DFT results

crystal	space group	theory	remark	net magnetic moment [μB per atom]
rhombohedral Ca4FeO5	R-3m, rhombohedral	r2SCAN+U+rVV10	the magnetic order is undecided	0.40